We ran hybrid DFT (HSE06) on C₅H₉N₃ in P2₁2₁2₁, orthorhombic and found that its calculated energy gap is 5.11 eV. We ran hybrid DFT (HSE06) on C₁₂H₈N₂O₄Zn in Fdd2, orthorhombic and found that its calculated energy gap is 4.73 eV. When the rubidium zinc fluoride Rb₂ZnF₆ in Fm3̄m, cubic is calculated with hybrid DFT (HSE06), the calculated energy gap is 2.08 eV. When C₁₆H₂₄N₂NiO₁₄S₂ in P1̄, triclinic is calculated with hybrid DFT (HSE06), the calculated energy gap is 2.15 eV. We ran r2SCAN+U on UNb3O10 in Fddd and found that its calculated energy gap is 1.33 eV. When zinc diazide in P2₁/c, monoclinic is calculated with hybrid DFT (HSE06), the calculated energy gap is 4.91 eV. When La12InGe5 in Immm is calculated with DFT (r2SCAN), the calculated energy gap is 0.00 eV. We ran r2SCAN+U+rVV10 on ZnMoF6 in C2/m and found that its calculated energy gap is 1.87 eV. When Ag3AlSe3 in P21/c is calculated with hybrid DFT (HSE06), the calculated energy gap is 1.75 eV. We ran hybrid DFT (HSE06) on PmErIn2Te4 in P2/m (remark: 4f levels left out) and found that its calculated energy gap is 0.00 eV. When the francium americium bromide FrAmBr₆ in R3̄m, rhombohedral is calculated with hybrid DFT (HSE06), the calculated energy gap is 0.66 eV. We ran DFT (r2SCAN) on HfMn₃Pd₁₂ intermetallic in P4/mmm, tetragonal and found that its calculated energy gap is 0.00 eV. When LiBiHfS4 in Imma is calculated with DFT (r2SCAN), the calculated energy gap is 1.39 eV. When InRh5S8 in F-43m is calculated with hybrid DFT (HSE06), the calculated energy gap is 0.51 eV. When NbNi2Te3 in P21/m is calculated with hybrid DFT (HSE06), the calculated energy gap is 0.00 eV. We ran DFT (r2SCAN) on the calcium gallium silicide Ca₃Ga₂Si₂ in Immm, orthorhombic and found that its calculated energy gap is 0.00 eV. We ran DFT (r2SCAN) on La₃Ir₂Ga₃ intermetallic in Cmcm, orthorhombic and found that its calculated energy gap is 0.00 eV. We ran hybrid DFT (HSE06) on Y₂OTe₂ in Ibam, orthorhombic and found that its calculated energy gap is 0.53 eV. We ran hybrid DFT (HSE06) on Y3BiSb2 in Immm and found that its calculated energy gap is 0.00 eV. When SrS₃O₁₀ in P2₁/c, monoclinic is calculated with hybrid DFT (HSE06), the calculated energy gap is 7.22 eV. When NaLi₃SiO₄ in I4₁/a, tetragonal is calculated with DFT (r2SCAN), the calculated energy gap is 5.44 eV. We ran hybrid DFT (HSE06) on NaAgZrSe3 in P21/m and found that its calculated energy gap is 1.11 eV. We ran r2SCAN+U on the sodium indium uranium chloride NaIn₂UCl₆ in R3, rhombohedral and found that its calculated energy gap is 2.11 eV. We ran DFT (r2SCAN) on the lead copper neptunium oxide Pb₂CuNpO₆ in C2/m, monoclinic and found that its calculated energy gap is 1.18 eV.